DFT results

monoclinic As4 Mo1 Nb1 (P2/c), 2 + 2 superlattice; r2SCAN; mean distance from Nb to its 11 nearest neighbours: 2.855 Å; mean distance from Mo to its 11 nearest neighbours: 2.819 Å